Simulation summary

tetragonal RhIrLaAs2(100) surface [P4/nmm], 6.5-Å-thick slab by hybrid DFT (HSE06) => density of states N(E) averaged over approximately EF ± 0.2 eV 0.420 states/eV per atom